DFT results

- La5Rh3 (space group P-1): DFT-r2SCAN mean Bader basin volume V_Bader of La 27.3 Å3, mean Bader basin volume V_Bader of Rh 30.7 Å3